We ran r2SCAN shifted to the HSE06 gap on Al10 O19 Si2 in Pm and found that its direct-transition absorption onset at α = 1 × 10⁴ cm⁻¹ is 6.72 eV, its calculated absorption edge offset above Eg is 0.93 eV, its direct-transition absorption onset at α = 10 × 10⁴ cm⁻¹ is 7.95 eV, its direct contribution to the absorption coefficient at 589 nm is 0.00 per μm and its limiting efficiency of a 0.5-micrometre-thick solar cell based on the direct absorption spectrum is 0.0 %.
When Rb2MgCl4 in I4/mmm is calculated with r2SCAN+rVV10 shifted to the HSE06 gap, the direct-transition absorption onset at α = 1 × 10⁴ cm⁻¹ is 6.60 eV, the calculated absorption edge offset above Eg is 0.24 eV, the direct-transition absorption onset at α = 10 × 10⁴ cm⁻¹ is 7.27 eV, the direct contribution to the absorption coefficient at 589 nm is 0.00 per μm and the limiting efficiency of a 0.5-micrometre-thick solar cell based on the direct absorption spectrum is 0.0 %.
We ran r2SCAN+U shifted to the HSE06 gap on Fe1 Mg14 Ni1 O16 in P4/mmm and found that its direct-transition absorption onset at α = 1 × 10⁴ cm⁻¹ is 4.64 eV, its calculated absorption edge offset above Eg is 0.99 eV, its direct-transition absorption onset at α = 10 × 10⁴ cm⁻¹ is 5.28 eV, its direct contribution to the absorption coefficient at 589 nm is 0.00 per μm and its limiting efficiency of a 0.5-micrometre-thick solar cell based on the direct absorption spectrum is 0.1 %.
We ran r2SCAN+rVV10 shifted to the HSE06 gap on Ac1 La2 Na3 Se6 in C2/m and found that its direct-transition absorption onset at α = 1 × 10⁴ cm⁻¹ is 3.41 eV, its calculated absorption edge offset above Eg is 0.52 eV, its direct-transition absorption onset at α = 10 × 10⁴ cm⁻¹ is 3.49 eV, its direct contribution to the absorption coefficient at 589 nm is 0.00 per μm and its limiting efficiency of a 0.5-micrometre-thick solar cell based on the direct absorption spectrum is 1.4 %.
We ran r2SCAN+rVV10 shifted to the HSE06 gap on Cl1 Pr1 S1 in P21/c (remark: 4f levels left out) and found that its direct-transition absorption onset at α = 1 × 10⁴ cm⁻¹ is 3.77 eV, its calculated absorption edge offset above Eg is 0.13 eV, its direct-transition absorption onset at α = 10 × 10⁴ cm⁻¹ is 3.85 eV, its direct contribution to the absorption coefficient at 589 nm is 0.00 per μm and its limiting efficiency of a 0.5-micrometre-thick solar cell based on the direct absorption spectrum is 0.3 %.
We ran r2SCAN+rVV10 shifted to the HSE06 gap on LiSrTeBr in R-3m and found that its direct-transition absorption onset at α = 1 × 10⁴ cm⁻¹ is 4.07 eV, its calculated absorption edge offset above Eg is 0.42 eV, its direct-transition absorption onset at α = 10 × 10⁴ cm⁻¹ is 4.42 eV, its direct contribution to the absorption coefficient at 589 nm is 0.00 per μm and its limiting efficiency of a 0.5-micrometre-thick solar cell based on the direct absorption spectrum is 0.0 %.
We ran r2SCAN+rVV10 shifted to the HSE06 gap on Cl5 Rb3 Zn1 in I4/mcm and found that its direct-transition absorption onset at α = 1 × 10⁴ cm⁻¹ is 5.87 eV, its calculated absorption edge offset above Eg is 0.11 eV, its direct-transition absorption onset at α = 10 × 10⁴ cm⁻¹ is 6.94 eV, its direct contribution to the absorption coefficient at 589 nm is 0.00 per μm and its limiting efficiency of a 0.5-micrometre-thick solar cell based on the direct absorption spectrum is 0.0 %.
We ran r2SCAN+rVV10 shifted to the HSE06 gap on C10H22Cl4N2Pt in P21/c and found that its direct-transition absorption onset at α = 1 × 10⁴ cm⁻¹ is 3.99 eV, its calculated absorption edge offset above Eg is 0.07 eV, its direct-transition absorption onset at α = 10 × 10⁴ cm⁻¹ is 5.66 eV, its direct contribution to the absorption coefficient at 589 nm is 0.00 per μm and its limiting efficiency of a 0.5-micrometre-thick solar cell based on the direct absorption spectrum is 0.0 %.
When Al1 B1 Li2 O4 in P21/c is calculated with r2SCAN shifted to the HSE06 gap, the direct-transition absorption onset at α = 1 × 10⁴ cm⁻¹ is 7.50 eV, the calculated absorption edge offset above Eg is 0.65 eV, the direct-transition absorption onset at α = 10 × 10⁴ cm⁻¹ is 8.35 eV, the direct contribution to the absorption coefficient at 589 nm is 0.00 per μm and the limiting efficiency of a 0.5-micrometre-thick solar cell based on the direct absorption spectrum is 0.0 %.
When Cu1 O4 S1 in P-42c is calculated with r2SCAN shifted to the HSE06 gap, the direct-transition absorption onset at α = 1 × 10⁴ cm⁻¹ is 3.37 eV, the calculated absorption edge offset above Eg is 0.20 eV, the direct-transition absorption onset at α = 10 × 10⁴ cm⁻¹ is 3.37 eV, the direct contribution to the absorption coefficient at 589 nm is 0.00 per μm and the limiting efficiency of a 0.5-micrometre-thick solar cell based on the direct absorption spectrum is 1.8 %.
We ran r2SCAN+rVV10 shifted to the HSE06 gap on F1 I1 Ra1 in P4/nmm and found that its direct-transition absorption onset at α = 1 × 10⁴ cm⁻¹ is 5.61 eV, its calculated absorption edge offset above Eg is 0.41 eV, its direct-transition absorption onset at α = 10 × 10⁴ cm⁻¹ is 6.13 eV, its direct contribution to the absorption coefficient at 589 nm is 0.00 per μm and its limiting efficiency of a 0.5-micrometre-thick solar cell based on the direct absorption spectrum is 0.0 %.
We ran r2SCAN+rVV10 shifted to the HSE06 gap on C10H14 in P21/c and found that its direct-transition absorption onset at α = 1 × 10⁴ cm⁻¹ is 4.95 eV, its calculated absorption edge offset above Eg is 0.07 eV, its direct-transition absorption onset at α = 10 × 10⁴ cm⁻¹ is 5.04 eV, its direct contribution to the absorption coefficient at 589 nm is 0.00 per μm and its limiting efficiency of a 0.5-micrometre-thick solar cell based on the direct absorption spectrum is 0.0 %.
When double perovskite Sr2FeNbO6 in I4/m is calculated with r2SCAN+U shifted to the HSE06 gap, the direct-transition absorption onset at α = 1 × 10⁴ cm⁻¹ is 3.64 eV, the calculated absorption edge offset above Eg is 0.09 eV, the direct-transition absorption onset at α = 10 × 10⁴ cm⁻¹ is 4.16 eV, the direct contribution to the absorption coefficient at 589 nm is 0.00 per μm and the limiting efficiency of a 0.5-micrometre-thick solar cell based on the direct absorption spectrum is 0.8 %.
We ran r2SCAN shifted to the HSE06 gap+SOC on LiBiZnF6 in P-31c and found that its direct-transition absorption onset at α = 1 × 10⁴ cm⁻¹ is 5.22 eV, its calculated absorption edge offset above Eg is 0.06 eV, its direct-transition absorption onset at α = 10 × 10⁴ cm⁻¹ is 5.43 eV, its direct contribution to the absorption coefficient at 589 nm is 0.00 per μm and its limiting efficiency of a 0.5-micrometre-thick solar cell based on the direct absorption spectrum is 0.0 %.
We ran r2SCAN shifted to the HSE06 gap on Be1 O6 Pb1 Si2 in C2/c and found that its direct-transition absorption onset at α = 1 × 10⁴ cm⁻¹ is 4.89 eV, its calculated absorption edge offset above Eg is 0.03 eV, its direct-transition absorption onset at α = 10 × 10⁴ cm⁻¹ is 5.78 eV, its direct contribution to the absorption coefficient at 589 nm is 0.00 per μm and its limiting efficiency of a 0.5-micrometre-thick solar cell based on the direct absorption spectrum is 0.0 %.
We ran r2SCAN shifted to the HSE06 gap on Ag3GeF7 in Cm and found that its direct-transition absorption onset at α = 1 × 10⁴ cm⁻¹ is 3.17 eV, its calculated absorption edge offset above Eg is 0.61 eV, its direct-transition absorption onset at α = 10 × 10⁴ cm⁻¹ is 4.30 eV, its direct contribution to the absorption coefficient at 589 nm is 0.00 per μm and its limiting efficiency of a 0.5-micrometre-thick solar cell based on the direct absorption spectrum is 2.6 %.
We ran r2SCAN shifted to the HSE06 gap on Ce1 O5 Se1 in C2/c and found that its direct-transition absorption onset at α = 1 × 10⁴ cm⁻¹ is 4.40 eV, its calculated absorption edge offset above Eg is 0.62 eV, its direct-transition absorption onset at α = 10 × 10⁴ cm⁻¹ is 4.65 eV, its direct contribution to the absorption coefficient at 589 nm is 0.00 per μm and its limiting efficiency of a 0.5-micrometre-thick solar cell based on the direct absorption spectrum is 0.0 %.
When F1 O7 Ta3 in Cmmm is calculated with r2SCAN shifted to the HSE06 gap, the direct-transition absorption onset at α = 1 × 10⁴ cm⁻¹ is 4.45 eV, the calculated absorption edge offset above Eg is 0.68 eV, the direct-transition absorption onset at α = 10 × 10⁴ cm⁻¹ is 4.71 eV, the direct contribution to the absorption coefficient at 589 nm is 0.00 per μm and the limiting efficiency of a 0.5-micrometre-thick solar cell based on the direct absorption spectrum is 0.0 %.
We ran r2SCAN shifted to the HSE06 gap on Ba3 La1 O12 Ta3 in R3m and found that its direct-transition absorption onset at α = 1 × 10⁴ cm⁻¹ is 5.01 eV, its calculated absorption edge offset above Eg is 0.24 eV, its direct-transition absorption onset at α = 10 × 10⁴ cm⁻¹ is 5.25 eV, its direct contribution to the absorption coefficient at 589 nm is 0.00 per μm and its limiting efficiency of a 0.5-micrometre-thick solar cell based on the direct absorption spectrum is 0.0 %.
We ran r2SCAN+rVV10 shifted to the HSE06 gap on Cd(BrO3)2·2H2O in P212121 and found that its direct-transition absorption onset at α = 1 × 10⁴ cm⁻¹ is 5.92 eV, its calculated absorption edge offset above Eg is 0.03 eV, its direct-transition absorption onset at α = 10 × 10⁴ cm⁻¹ is 6.14 eV, its direct contribution to the absorption coefficient at 589 nm is 0.00 per μm and its limiting efficiency of a 0.5-micrometre-thick solar cell based on the direct absorption spectrum is 0.0 %.
We ran r2SCAN shifted to the HSE06 gap on Eu2 O12 S3 in R-3c and found that its direct-transition absorption onset at α = 1 × 10⁴ cm⁻¹ is 3.08 eV, its calculated absorption edge offset above Eg is 0.00 eV, its direct-transition absorption onset at α = 10 × 10⁴ cm⁻¹ is 3.17 eV, its direct contribution to the absorption coefficient at 589 nm is 0.00 per μm and its limiting efficiency of a 0.5-micrometre-thick solar cell based on the direct absorption spectrum is 3.7 %.
When Hf1 Ni1 O4 Zn1 in Imma is calculated with r2SCAN+U shifted to the HSE06 gap, the direct-transition absorption onset at α = 1 × 10⁴ cm⁻¹ is 4.98 eV, the calculated absorption edge offset above Eg is 0.82 eV, the direct-transition absorption onset at α = 10 × 10⁴ cm⁻¹ is 5.30 eV, the direct contribution to the absorption coefficient at 589 nm is 0.00 per μm and the limiting efficiency of a 0.5-micrometre-thick solar cell based on the direct absorption spectrum is 0.0 %.
When Cl1 Nd3 O8 Si2 in Pnma is calculated with r2SCAN shifted to the HSE06 gap (remark: 4f levels left out), the direct-transition absorption onset at α = 1 × 10⁴ cm⁻¹ is 6.67 eV, the calculated absorption edge offset above Eg is 0.73 eV, the direct-transition absorption onset at α = 10 × 10⁴ cm⁻¹ is 7.28 eV, the direct contribution to the absorption coefficient at 589 nm is 0.00 per μm and the limiting efficiency of a 0.5-micrometre-thick solar cell based on the direct absorption spectrum is 0.0 %.
We ran r2SCAN+rVV10 shifted to the HSE06 gap on C3H8INO2 in P21/c and found that its direct-transition absorption onset at α = 1 × 10⁴ cm⁻¹ is 5.02 eV, its calculated absorption edge offset above Eg is 0.00 eV, its direct-transition absorption onset at α = 10 × 10⁴ cm⁻¹ is 6.48 eV, its direct contribution to the absorption coefficient at 589 nm is 0.00 per μm and its limiting efficiency of a 0.5-micrometre-thick solar cell based on the direct absorption spectrum is 0.0 %.
We ran r2SCAN+rVV10 shifted to the HSE06 gap on C18H20B2F6MnN12Sb in P-1 and found that its direct-transition absorption onset at α = 1 × 10⁴ cm⁻¹ is 4.91 eV, its calculated absorption edge offset above Eg is 1.38 eV, its direct-transition absorption onset at α = 10 × 10⁴ cm⁻¹ is 5.50 eV, its direct contribution to the absorption coefficient at 589 nm is 0.00 per μm and its limiting efficiency of a 0.5-micrometre-thick solar cell based on the direct absorption spectrum is 0.0 %.
When Ra3Si6O12N2 in P-3 is calculated with r2SCAN shifted to the HSE06 gap, the direct-transition absorption onset at α = 1 × 10⁴ cm⁻¹ is 6.87 eV, the calculated absorption edge offset above Eg is 0.85 eV, the direct-transition absorption onset at α = 10 × 10⁴ cm⁻¹ is 8.11 eV, the direct contribution to the absorption coefficient at 589 nm is 0.00 per μm and the limiting efficiency of a 0.5-micrometre-thick solar cell based on the direct absorption spectrum is 0.0 %.
We ran r2SCAN shifted to the HSE06 gap on Gd2 O6 U1 in Immm and found that its direct-transition absorption onset at α = 1 × 10⁴ cm⁻¹ is 3.68 eV, its calculated absorption edge offset above Eg is 0.64 eV, its direct-transition absorption onset at α = 10 × 10⁴ cm⁻¹ is 4.05 eV, its direct contribution to the absorption coefficient at 589 nm is 0.00 per μm and its limiting efficiency of a 0.5-micrometre-thick solar cell based on the direct absorption spectrum is 1.5 %.
We ran r2SCAN shifted to the HSE06 gap on Ga1 Mn1 S7 Sm3 in P63 (remark: 4f levels left out) and found that its direct-transition absorption onset at α = 1 × 10⁴ cm⁻¹ is 2.93 eV, its calculated absorption edge offset above Eg is 0.12 eV, its direct-transition absorption onset at α = 10 × 10⁴ cm⁻¹ is 3.49 eV, its direct contribution to the absorption coefficient at 589 nm is 0.00 per μm and its limiting efficiency of a 0.5-micrometre-thick solar cell based on the direct absorption spectrum is 5.2 %.
When Br6 Ce1 K1 Li2 in R3 is calculated with r2SCAN+U shifted to the HSE06 gap, the direct-transition absorption onset at α = 1 × 10⁴ cm⁻¹ is 6.06 eV, the calculated absorption edge offset above Eg is 1.23 eV, the direct-transition absorption onset at α = 10 × 10⁴ cm⁻¹ is 6.96 eV, the direct contribution to the absorption coefficient at 589 nm is 0.00 per μm and the limiting efficiency of a 0.5-micrometre-thick solar cell based on the direct absorption spectrum is 0.0 %.
When Cs1 La1 Mg1 Se3 in Cmcm is calculated with r2SCAN+rVV10 shifted to the HSE06 gap, the direct-transition absorption onset at α = 1 × 10⁴ cm⁻¹ is 3.49 eV, the calculated absorption edge offset above Eg is 0.12 eV, the direct-transition absorption onset at α = 10 × 10⁴ cm⁻¹ is 3.83 eV, the direct contribution to the absorption coefficient at 589 nm is 0.00 per μm and the limiting efficiency of a 0.5-micrometre-thick solar cell based on the direct absorption spectrum is 1.3 %.
We ran r2SCAN+rVV10 shifted to the HSE06 gap on CsSeH in P21/m and found that its direct-transition absorption onset at α = 1 × 10⁴ cm⁻¹ is 4.07 eV, its calculated absorption edge offset above Eg is 0.66 eV, its direct-transition absorption onset at α = 10 × 10⁴ cm⁻¹ is 4.95 eV, its direct contribution to the absorption coefficient at 589 nm is 0.00 per μm and its limiting efficiency of a 0.5-micrometre-thick solar cell based on the direct absorption spectrum is 0.4 %.
We ran r2SCAN+rVV10 shifted to the HSE06 gap on H1 S2 Ta1 in R3m and found that its direct-transition absorption onset at α = 1 × 10⁴ cm⁻¹ is 2.91 eV, its calculated absorption edge offset above Eg is 0.17 eV, its direct-transition absorption onset at α = 10 × 10⁴ cm⁻¹ is 3.43 eV, its direct contribution to the absorption coefficient at 589 nm is 0.00 per μm and its limiting efficiency of a 0.5-micrometre-thick solar cell based on the direct absorption spectrum is 5.2 %.